Compound, System, Functional, Remark, Result
a-In–Ga–Zn–O with cation ratio In:Ga:Zn = 10:1:1, "In atom (bonded to 5 O at 2.07 to 2.18 Å), melt-quench model no. 2, without defects", LAK on r2SCAN geometries, "such values missed their lab check, which had only other elements; a learned potential made the glass", quadrupole coupling C_Q of ¹¹⁵In -132 MHz
a-In–Ga–Zn–O with cation ratio In:Ga:Zn = 2:1:1, "In atom (bonded to 6 O; 3.76 Å from the defect) at an O vacancy holding one H (charge +1; as H on metal; the missing O was bonded to 1 In, 1 Ga and 1 Zn; nearest metals Zn at 1.7 Å, In at 2.1 Å, Ga at 2.5 Å, Ga at 3.0 Å and Zn at 3.6 Å)", r2SCAN, "such values missed their lab check, which had only other elements; a learned potential made the glass; includes a lasting rearrangement of the glass", quadrupole coupling C_Q of ¹¹⁵In -204 MHz; field-gradient asymmetry η 0.51